r2SCAN predicts that Ag₂CuAsO₄ (P1, #1) has an E_form of -0.76 eV/atom.
r2SCAN gives MgBe₂Ga₂N₄ (P3̄m1, #164) a calculated density of 4.75 g cm⁻³ and an E_coh per atom of 4.65 eV/atom.
r2SCAN gives MgCd2O3 (C2/m) an E_form of -1.77 eV/atom.
r2SCAN predicts that Na2Au3Si4O8 (P6/mmm) has a calculated density of 4.95 g cm⁻³, a ΔE vs. competing phases of 107 meV atom⁻¹, an E_coh per atom of 5.32 eV/atom and a DOS at EF of 0.11 per eV per atom.
PBEsol predicts that YAu₃Zn₂ (P3̄m1, #164) has a shear modulus of 36 GPa and a modulus of elasticity of 97 GPa.
r2SCAN+rVV10 predicts that CaPbS₂ (Fd3̄m, #227) has a total magnetic moment per atom of 0.00 μB/atom.
HSE06 gives SrCa3GeSi (R-3m) a volume of 32.5 Å3/atom.
r2SCAN+U gives Ca8PbCu7F32 (Cmmm) a shear modulus of 35 GPa and a modulus of elasticity of 90 GPa.
RPBE gives the (1 1 1̄) facet of La₂Ir₂Al (C2/c, #15) an adsorption energy of intact N₂ (RPBE) of -0.70 eV.
r2SCAN+rVV10 predicts that BiAl₂Se₄ (P4/nnc, #126) has a bulk modulus B0 of 26 GPa.
LDA against the same mixture relaxed again predicts that Hf₄TlGaPbN₂ (Pmn2₁, #31) (compare: mixture) has an E(compound) − E(competing-phase mixture) in DFT-LDA of 75 meV atom⁻¹.
r2SCAN+rVV10 predicts that TiTe₂ (P3̄c1, #165) has an exfoliation energy (E_exf) of 17.1 meV/Å^2.
r2SCAN predicts that the (101̄0) facet of Y₄Cu₃₃ (P3̄m1, #164) has a γ_surf of 1.56 J m⁻².
r2SCAN gives the (0 0 1) facet of Ru₄Pt₃ (I4/mmm, #139) a work function φ of 5.32 eV.
r2SCAN+rVV10 predicts that YBiS₃ (Pnma, #62) has a shear modulus of 25 GPa and a modulus of elasticity of 66 GPa.
r2SCAN predicts that Hf₂MoAl₃ (R3̄m, #166) has a bulk modulus B0 of 147 GPa.
r2SCAN, from the Fermi surface predicts that TaRu₃ (Pm3̄m, #221) has a direction-averaged plasma frequency of 7.90 eV.
r2SCAN gives the (1 1 0) facet of MgAlO(BO₃) (Pnma, #62) a γ_surf of 1.17 J m⁻².
the study of a defect (r2SCAN, against HSE06's band edges, with one trapped carrier's self-interaction removed) gives V(O) in LaNbO₄ (P2₁/c, #14) an O vacancy formation energy under O-poor conditions with the Fermi level at mid-gap of -1.22 eV.
r2SCAN gives ZnSnP₂ (P4̄m2, #115) a high-frequency dielectric constant ε∞ (r2SCAN) of 10.66. Measurements on ZnSnP2 (disordered zincblende, F-43m) find an electronic permittivity of 8.3 (300 K).
r2SCAN predicts that Hf₃PtB₄ (P6̄m2, #187) (element: Pt) has a specific surface energy of the easiest face in its most favourable termination of 1.79 J m⁻², a WF of the most easily formed facet in its most stable termination of 4.10 eV and a Pt fraction of the lowest-energy surface in top view of 47 %.
r2SCAN+U+rVV10 gives CoCr₃Cl₁₂ (R3̄, #148) (remark: the magnetic order is undecided) a total magnetic moment per atom of 0.56 μB/atom.
r2SCAN gives K₂Cu₂HfTe₄ (P4₂/mcm, #132) a shear modulus of 12 GPa and a modulus of elasticity of 32 GPa.
r2SCAN+rVV10 gives the (0 0 1) facet of NaSiSe₂ (P2/c, #13) a γ_surf of 0.48 J m⁻².